Simulation summary

formula, system, method, result
second transition state in the aqueous cleavage of the Si-Cl bond of Si(SiH3)3-Cl (a cluster model of silicon after a halogen's etch) by water, "4 further explicit waters, in pure water, associative path; at this point: Si-Cl breaks and H transfer", ωB97M-V/SMD//B3LYP-D4, Si–Cl(leaving group) Wiberg bond index 0.22; net atomic charge of the silicon centre from intrinsic atomic orbitals 0.39 e; IAO atomic charge on the departing Cl atom -0.72 e
transition state in the aqueous cleavage of the Si-Cl bond of Si(SiH3)3-Cl (a cluster model of silicon after a halogen's etch) by water, "6 further explicit waters, in pure water, direct path with no adduct; at this point: Si-O forms, Si-Cl breaks and H transfer", ωB97M-V/SMD//B3LYP-D4, Si–Cl(leaving group) Wiberg bond index 0.35; net atomic charge of the silicon centre from intrinsic atomic orbitals 0.33 e; IAO atomic charge on the departing Cl atom -0.65 e; Wiberg bond order of the Si–O bond being formed 0.41